LDA run on WSe3 (tungsten triselenide) (space group P4/nmm) (remark: doubtful: it includes the strain energy of another functional's geometry) finished: total-energy difference E − E_P4/ncc = 306.1 meV per atom